Simulation summary

[B2GP-PLYP-D3(BJ)//ωB97X-D3(BJ)] gas-phase dissociation TeCl(OMe) → TeCl + OCH3 (remark: not checked against measurements): dissociation energy at 0 K = 2.23 eV
[r2SCAN+rVV10//rev-vdW-DF2] reaction Ta((CH3)3CN)(N(CH3)2)3(g) + 3 AlH3(N(CH3)3)(g) → Al3Ta(s) + (CH3)3CNH2(g) + 3 N(CH3)3(g) + 3 CH3NCH2(g) + 5 H2(g) (remark: this method missed its lab check, putting depositions too far uphill): ΔEel for the reaction = 3.16 eV, ΔrG at 200 °C, pi = 1 bar for every gas = -2.35 eV, ΔrG at 300 °C, pi = 1 bar for every gas = -3.39 eV, ΔrG at 400 °C, pi = 1 bar for every gas = -4.43 eV
[transition-state theory on rev-vdW-DF2//r2SCAN+rVV10] otherwise clean 1 ML Ge/Si(001)-(2×1), reaction SiH2* → SiH* + H* (decomposition of an adsorbed fragment; the group's H moves to a surface Ge atom that is bonded to its site) bridging neighbouring atoms of two dimers in one row (Ge and Ge), 2.36 nm² cell (remark: r2SCAN+rVV10 missed its lab check on barriers; the reference surface relaxed to a lower form): log k (base 10, s⁻¹), 400 °C = 5.0, log k (base 10, s⁻¹), 600 °C = 6.9, log k (base 10, s⁻¹), 800 °C = 8.1, log k (base 10, s⁻¹), 1000 °C = 8.9
[PBE0-D3(BJ)//ωB97X-D3(BJ)] gas-phase EI fragmentation pathway Zn(SiH3)2 + e⁻ → [Zn(SiH3)]⁺ + SiH3 + 2e⁻ (remark: not checked against measurements): thermodynamic threshold energy at 0 K = 9.65 eV
[r2SCAN on HSE06 geometries] bixbyite In2O3, F interstitial paired with Ge incorporated on the In sublattice (F_i–Ge_In), charge +1, spin 1/2, on the In site with 6 O at a mean 2.18 Å, about C1 symmetry, nucleus: In with 6 O at 2.10 to 2.37 Å, 2.37 Å from the atom with the most spin (remark: a lower, rearranged state exists): e²Qq/h of ¹¹⁵In = -185 MHz, integrated spin magnetization in the atom's Voronoi volume = -0.003 electrons
[RPBE] tungstenite (WS2) in P63/mmc, No. 194, C incorporated on the S sublattice (C_S), 2H polytype, at the measured lattice, charge 0, C3v symmetry: average distance between the defect C atom and 3 neighboring W atoms = 2.029 Å
[HSE06] wurtzite-structure AlN with 37.5% of its cation sites occupied by Sc, stress-free, one quasi-random Al30Sc18N48 cell, single domain: piezoelectric tensor component e33 = 2.60 C/m2, piezoelectric tensor component e31 = -0.74 C/m2, piezoelectric tensor component e15 = -0.23 C/m2, e31,f = -2.60 C/m2
[rev-vdW-DF2//r2SCAN+rVV10] rearranged form of bare β-Ga2O3(010), after adsorbing 2.9 HCl per nm², reaction HCl(g) → HCl(surface, split or whole), 1.37 nm² cell (remark: not checked against measurements): mean ΔE_rxn from zero up to this coverage = -2.14 eV, coverage-averaged reaction energy, 0.7 nm⁻² → this coverage = -2.17 eV
[ωB97X-D3(BJ)] gaseous MoCpH(CO)3⁻, doublet, rearranged, anion of: tricarbonyl(cyclopentadienyl)hydridomolybdenum: Hirshfeld partial charge on molybdenum = 0.27 e, spin population (Hirshfeld) of the molybdenum atom = 0.22
[BEEF-vdW on rescaled rev-vdW-DF2 geometries] Ti-substituted CoSi2(111) (Si-terminated, one Si → Ti, site depth 6.1 Å) (remark: the same calculation in rev-vdW-DF2 missed its lab check on pure metals; the thin clean slab is slightly more stable with its upper planes slid): E_f(Ti_Si) with respect to solid Ti and Si = -0.16 eV
[r2SCAN] near-interface Si dangling bond backed by three Si, HfO2 on Si(001), 0.7 Å into the Si from interface 2, the lower (001) face of Si against HfO2, total charge 0, reaction: Si• + NH3 → Si-NH2 + H (remark: one path at one site in one model; the released atom ends up bonded, not free; more than one step, with one saddle converged; only H's modes are counted; not checked against measurements): zero-point energy of the transition state minus that of the reactant state, with hydrogen = -0.224 eV, zero-point energy correction to the forward activation energy, with deuterium = -0.159 eV, ZPVE correction to the reverse reaction barrier with H = -0.048 eV, ΔE_ZPE,rev (D) = -0.034 eV, zero-point energy of the products minus that of the reactants, with hydrogen = -0.176 eV, difference in zero-point energy between products and reactants, with deuterium = -0.124 eV
[r2SCAN+rVV10] GaN(000-1)-(2×2)-Ga_ad, clean surface, reaction Al(CH3)3(g) → Al(CH3)2* + CH3* (dissociative adsorption; Al(CH3)2 goes to the N rest atom and CH3 to the Ga adatom) at an adatom and the nearest rest atom (bare Ga and bare N), 1.05 nm² cell (remark: not checked against measurements): E_ads of the unreacted molecule (negative = bound) = -2.87 eV, E(product) − E(separated reactants) = -3.87 eV
[CCSD(T)//ωB97X-D3(BJ)] reaction NbBr4(g) + e⁻ → NbBr3⁻(g) + Br(g) (remark: not checked against measurements): thermodynamic threshold energy at 0 K = 1.15 eV
[HSE06 ΔSCF on r2SCAN geometries] amorphous In-Ga-Zn-O (In:Ga:Zn = 1:1:2), O atom (neighbours Zn at 1.94 Å (which has 4 O), Zn at 1.94 Å (4 O), Zn at 2.00 Å (4 O), In at 2.25 Å (5 O)), defect-free, quenched sample 1 (remark: not checked against measurements; a learned potential made the glass): O 1s core-level binding energy shift relative to the O average in the defect-free film = -0.31 eV
[r2SCAN+rVV10] octafluorocyclobutane adsorbed on bare Pt(111), coverage 0.94 per nm², intact: surface distortion energy = 0.00 eV, ΔE_def of the adsorbate = 0.01 eV, interaction energy of the deformed adsorbate and surface = -0.49 eV, non-local dispersion part of the adsorption energy = -0.39 eV
[r2SCAN+rVV10] PSG with a 1:8 P:Si atomic ratio (modeled as Si32P4O74), one HCl molecule, at one cell's lowest site, centred 3.03 Å from the nearest atom of the undisturbed glass, closest contact H to O 1.78 Å, at rest (remark: the glass is a bond-switching model; for the intact gas, which may also react with the glass): highest harmonic frequency of the guest (host atoms fixed) = 2560 cm^-1, 2nd highest harmonic vibrational wavenumber of the guest in the rigid glass = 540 cm^-1, 3rd highest harmonic frequency from the guest-only partial Hessian = 490 cm^-1, 4th highest harmonic vibrational wavenumber of the guest in the rigid glass = 130 cm^-1, 5th highest harmonic vibrational wavenumber of the guest in the rigid glass = 100 cm^-1, 6th highest harmonic vibrational wavenumber of the guest in the rigid glass = 80 cm^-1
[r2SCAN] tetragonal WSi2 in I4/mmm, No. 139, C11b structure, under a constant hydrostatic pressure of 8 GPa, in tension along [100], other stresses relaxed, stress and strain counted from the hydrostatic state: lateral strain ε_lat normal to the plane containing the load axis and [010] at 1% longitudinal tensile strain = -0.1 %, lateral strain ε_lat normal to the plane containing the load axis and [010] at 2.5% longitudinal tensile strain = -0.3 %, lateral strain ε_lat normal to the plane containing the load axis and [010] at 5% longitudinal tensile strain = -0.6 %, lateral strain ε_lat normal to the plane containing the load axis and [010] at 7.5% longitudinal tensile strain = -1.0 %, lateral strain ε_lat normal to the plane containing the load axis and [010] at 10% longitudinal tensile strain = -1.3 %, lateral strain ε_lat normal to the plane containing the load axis and [010] at 12.5% longitudinal tensile strain = -1.5 %
[rev-vdW-DF2//r2SCAN+rVV10] W (110), bare, reaction Hf(MeCp)2Me(OMe) → Hf(MeCp)2(OMe)* + Me* (Hf(MeCp)2Me(OMe) = methoxo(methyl)bis(methylcyclopentadienyl)hafnium) at a full inhibitor layer of acetic acid (bound by AcOH → C2H3O2* + ½ H2; 7.4 per nm²), 1.48 nm² cell (remark: not checked against measurements; from a constrained structure, not a true saddle; its electronic state is in doubt): ETS − EIS, with the adsorbed state as initial state (IS) = 7.31 eV
[transition-state theory on rev-vdW-DF2//r2SCAN+rVV10] bare TiN(100) slab, tricarbonyl(trimethylenemethane)ruthenium adsorbed on a full inhibitor layer of butanethiol (bound by BuSH → C4H9S* + ½ H2; 5.6 per nm²), less one molecule per cell,, 1.78 nm² cell, gas at 10 Pa (remark: not checked against measurements; the reference layer relaxed to a lower form; with estimated vibrations): log10(equilibrium coverage) of the molecularly adsorbed species at 250 °C, as a fraction of sites and with reactions neglected = -10.8
[r2SCAN+rVV10] a-TiO2, one He atom, at one cell's bottleneck, in a ring of 5 Ti and 5 O atoms, centred 1.63 Å from the nearest atom of the undisturbed glass, closest contact He to O 2.17 Å (remark: a learned potential made the glass; bonds of the glass change): distance covered in the barrier-crossing hop = 4.7 Å, net displacement of the most displaced host atom in the barrier-crossing event = 0.1 Å, energy barrier for that single jump from its higher-energy side at coarser settings = 0.73 eV, single-hop migration barrier from the deeper site (coarser settings) = 0.88 eV
[RPBE//rev-vdW-DF2] SiClI3(ads) → SiI3(ads) + Cl(ads) on NiSi(111) with mixed Ni/Si termination (remark: the path may rise further; a lower path, on which other bonds change too, may exist; only an estimate, as no saddle converged): transition-state level on the energy profile, with the gas-phase reactant as zero = 0.91 eV
[r2SCAN] polar orthorhombic (Pca21) ZrO2, (111) film at +2% biaxial strain, uniform polarization reversal through the tetragonal structure (remark: not checked against measurements): switching barrier Eb = 27.6 meV per formula unit, Psp (half the switching charge along c) = 45.0 μC/cm²
[r2SCAN] the Ir vacancy on fcc Ir(311), ideal cut (remark: not checked against measurements): E_form vs. bulk = 0.60 eV
[optB88-vdW//r2SCAN+rVV10] amorphous Al2O3 with 7.2×10¹⁴ OH/cm², reaction O-H* + HfI4 → O-HfI3* + HI, 1.11 nm² cell (remark: r2SCAN+rVV10 missed its lab check on barriers; a higher saddle may lie on the way; a lower path may exist; one patch of a glass that a learned potential made; other bonds change too; the slab has a lower form): transition-state energy relative to the separated reactants = -1.42 eV
[r2SCAN + SOC] cubic Y2C3 in I-43d, No. 220, r2SCAN structure: ρ₀λ product (constant mean free path approximation) = 55.6 ×10⁻¹⁶ Ω m²
[PBE0-D3(BJ)//ωB97X-D3(BJ)] reactant complex of the gas-phase abstraction CuCl + SiCl3 → Cu + SiCl4, doublet (remark: not checked against measurements): enthalpy relative to the separated reactants at 298 K = -127.5 kJ/mol
[CCSD(T)//ωB97X-D3(BJ)] gas-phase dissociative electron attachment e⁻ + InMe2(SMe) → InMe2⁻ + SMe (remark: not checked against measurements): thermodynamic threshold energy at 0 K = 1.85 eV
[CCSD(T)//ωB97X-D3(BJ)] the gas-phase dissociation SiH3(iPr) → SiH3 + iPr (remark: not checked against measurements): dissociation energy at 0 K = 3.44 eV
[ωB97M-V//ωB97X-D3(BJ)] the gas-phase dissociative electron attachment e⁻ + Te(OH)(OMe) → Te(OMe)⁻ + OH (remark: not checked against measurements): thermodynamic threshold energy at 0 K = 0.96 eV
[ωB97M-V/SMD//B3LYP-D4] the aqueous cleavage of the Ga-O bond of Ga(OH)2(H2O)-OGa(OH)2(H2O) (a cluster model of Ga2O3) by HF2⁻ with NH4⁺, 3 further explicit waters, etchant at 1 mol/L, its parts already together, a path on which the metal first binds the new group (remark: this method missed its lab check; includes the metal's uptake of water; the metal may hold too few waters; forms with a further bridge, which can be much lower, were left out): G(reactant complex) − G(separated reactants) at 25 °C = -8.1 kJ/mol, Gibbs free energy of the first transition state (Ga-F bond formation) relative to the separated reactants at 25 °C = 13.4 kJ/mol, Gibbs free energy of the first intermediate (bond intact, new non-water ligand on the metal) relative to the separated reactants at 25 °C = -15.5 kJ/mol, Gibbs energy of the Ga–F bond-forming transition state (TS2) at 25 °C measured from the reactants at infinite separation = 1.1 kJ/mol, Gibbs free energy change at 25 °C from the separated reactants to the second intermediate, with the bond intact and a new non-water ligand on the metal center = -45.6 kJ/mol, G_rel of the 3rd TS (Ga-O bond-breaking step, T = 25 °C, zero at isolated reactants) = -14.2 kJ/mol
[PBE0-D3(BJ)//ωB97X-D3(BJ)] gas-phase EI fragmentation pathway H3PO4 + e⁻ → [PO(OH)2]⁺ + OH + 2e⁻, parent molecule: phosphoric acid (remark: not checked against measurements): thermodynamic threshold energy at 0 K = 13.14 eV
[r2SCAN] Ge, Pt at a substitutional site (Pt_Ge), net spin 1 μB at charge +1 and 0 μB at charge 0 (remark: the spin is unsure; such barriers missed their lab check, and real ones can be far lower): classical barrier to hole trapping by the defect in charge state 0, from configuration-coordinate curves = 0.01 eV